Simulation summary

r2SCAN meta-GGA run on C3F2La6 [C2/m, monoclinic] finished: electronic density of states at the Fermi level N(EF) = 0.44 per eV per atom
r2SCAN meta-GGA run on CSbSc3 [Pm-3m, cubic] finished: electronic density of states at the Fermi level N(EF) = 0.59 per eV per atom
r2SCAN meta-GGA run on SrPdAl11 [C2/m] finished: electronic density of states at the Fermi level N(EF) = 0.34 per eV per atom
r2SCAN meta-GGA run on intermetallic Rh2AuZn3 [P4/mmm, tetragonal] finished: electronic density of states at the Fermi level N(EF) = 0.25 per eV per atom